Crystal  Space group  Case  Functional  Remark  Result
tetragonal Mg2GePbP4  I-4  -  MACE-MPA-0 (machine-learned potential)  -  E_f -0.2 eV/atom
orthorhombic SrMg2WN4  Pmn21  neutral missing N atom (v_N) (3-fold site), supercell size: 32 atoms  r²SCAN0  -  cell spin magnetic moment 1 μB; largest atomic spin magnetic moment 0.228 μB
Zr2TaMoC4  P1  neutral Mo-on-Zr antisite (site 1 of 2), 32-atom cell, from the pure elements  DFT-HSE06  doubtful: it includes the strain energy of another functional's geometry  formation enthalpy 2.3 eV
In2GaV3C3Ge3  -  isolated sheet  DFT-r2SCAN  doubtful: the cell and its end members may not have kept one structure  enthalpy of mixing from the two-dimensional end members InVCGe and GaVCGe of the same structure type -10.55 meV atom⁻¹
tetragonal Fe8GaSn5Ge2  I4/mmm  -  DFT-PBEsol  -  ρ_calc 9.649 g/cc; mean distance to the closest neighbouring atom 2.565 Å; unit-cell parameter a 4.230 Å; unit cell dimension c 24.15 Å; mean Ga–neighbor distance (8 nearest neighbors) 2.587 Å; mean Sn–neighbor distance (8 nearest neighbors) 2.638 Å
tetragonal Fe7Pt6Pd  P4/mmm  -  MVS  -  electronic density of states near the Fermi level (within about 0.4 eV) 0.623 states/eV per atom; spin polarisation in the vicinity of the Fermi level -57.94 %; largest atomic spin magnetic moment 3.227 μB
HfPtAl  P-62m  -  rMGGAC  doubtful: the cells may differ in a second way, such as a distortion that only some of them made, so their differences needn't come from the stated change  electronic density of states near the Fermi level (within about 0.4 eV) 0.292 states/eV per atom
monoclinic ScInAl2N4(010) slab  C2/m  7.6 Å thick  DFT-PBEsol  -  γ_surf 2.5 J/m2